Calculated properties

MEAM (force field) gives tetragonal Co5Mn (space group P4/mmm) a Voigt–Reuss–Hill shear modulus of 76.40 GPa, a Young's modulus (Voigt–Reuss–Hill average) of 201.9 GPa, an elastic stiffness coefficient c11 of 309.4 GPa, an elastic stiffness coefficient c12 of 108.5 GPa, an elastic stiffness coefficient c13 of 151.6 GPa and an elastic stiffness coefficient c33 of 253.4 GPa.

BEEF-vdW predicts that Zr2PtSi2 (space group P4/mbm) has an electronic density of states near the Fermi level (within about 0.4 eV) of 0.443 states/eV per atom.

SG4 gives a neutral Mo interstitial in TaMo3Se6Te2 (space group P1) (24-atom cell, from the pure elements) (remark: doubtful: it includes the strain energy of another functional's geometry) a defect formation energy of 1.33 eV.

EV93 predicts that Ge substituting for Al in AlVO4 (space group F-43m) (12.5% Ge) has a M_tot per cell of 1.001 μB and a maximum local spin moment of 0.226 μB.

r2SCAN+SOC gives an Ir_Ti center in hexagonal TiB2 (1 out of 8) an electronic density of states near the Fermi level (within about 0.4 eV) of 0.223 states/eV per atom.

r²SCAN gives tetragonal In3Rb (space group I-4m2) an average volume per atom of 35.1 Å^3/atom.

OFR2 gives trigonal Ga2AgPd2Sc (space group P-3m1) an electronic density of states near the Fermi level (within about 0.2 eV) of 0.421 states/eV per atom.

GGA-PBEsol predicts that the (001) face of monoclinic Ni8PtCo2 (space group C2/m) (slab thickness = 16.1 Å) has an E_vac − E_F of 4.45 eV.